Simulation summary

Task: estimate the r2SCAN+rVV10 result for the etch step *OH + *OH → *O + H2O(g) (H2O forming from OH and a neighbouring OH; once the site has reacted with 2 HBr) on bare α-Al2O3(1-102) (1.22 nm² cell) (remark: the initial surface may have a lower form).
Answer: ZPE correction to E_a -0.12 eV and ZPE correction to the reaction energy, separated products -0.13 eV